DFT results

Task: estimate the r2SCAN meta-GGA result for FeScSrBaO₆ in F-43m, #216 (keeping the BaSrScTiO₆ lattice).
Answer: net moment 0.30 μB per atom